First-principles data

When a (001) thin film of Fe4Co3 (slab thickness ca. 10 Å, Miller indices {100} in the underlying cubic lattice, Cr substitution at the outermost Fe positions) is calculated with MS-B86bl, the vacuum work function is 4.0 eV.